Q: What does HSEsol give for orthorhombic CuCo2Y2 in Immm, no. 71?
A: The near-Fermi-level density of states (DOS, window half-width ≈ 0.2 eV) is 0.484 states/eV per atom, the spin polarization around the Fermi energy is -20.52 % and the largest on-site spin moment is 1.702 Bohr magnetons.